First-principles data

We ran GGA-PBE on the (100) surface of HfSiSe in P4/nmm (7.1 Å film) and found that its mean distance to the nearest neighbour is 2.609 Å, its distance between the film's outermost nuclei is 5.672 Å and its shortest distance between two atoms is 2.451 Å.

When a sheet of Hf4SeS7 is calculated with HSE06, the ionization potential is 6.69 eV.

When the wurtzite cadmium monosulfide (11-20) surface in P63mc, No. 186 (8.4 Å slab) is calculated with GGA-PBE, the mean distance to the nearest neighbour is 2.497 Å, the distance between the film's outermost nuclei is 6.587 Å and the shortest distance between two atoms is 2.468 Å.

When Pt4S2SbSe5 in Cm (close pair) is calculated with PBE+D3(BJ), the density of states within about 0.4 eV of the Fermi level is 0.251 states/eV per atom and the interaction energy of the pair (negative for attraction) is -0.127 eV.